DFT results

HSE06 on r2SCAN geometries predicts that an H atom (neighbours Zn at 1.68 Å (which has 3 O), In at 1.98 Å (6 O); nearest O at 2.41 and 2.74 Å) at an O vacancy holding one H (charge 0; as H on metal; the missing O was bonded to 2 In, 1 Ga and 1 Zn; nearest metals In at 1.9 Å, In at 2.1 Å, Zn at 2.2 Å, Ga at 3.3 Å and Ga at 3.4 Å) in amorphous InGaZnO₄ (remark: a learned potential made the glass; it may ionize in a larger cell; this form is never the stable one in HSE06) has an integrated s spin density within the atom's PAW sphere of 0.003 electrons.